DFT results

r²SCAN+rVV10 run on CpH adsorbed on bare Cu(111), coverage 1.14 per nm², intact finished: shortest bond from adsorbate C to surface Cu = 2.19 Å, largest change in C-C bond length on adsorption = 0.053 Å